Computed values

compound & space group & theory & shear modulus [GPa] & Young's modulus [GPa] \\
\hline
Hg₅Ga₁₆Ge₃As₂₄ & Pmm2 & DFT (r2SCAN) & 33 & 86 \\
RbW₂O₆ & Cmmm & DFT (r2SCAN) & 49 & 127 \\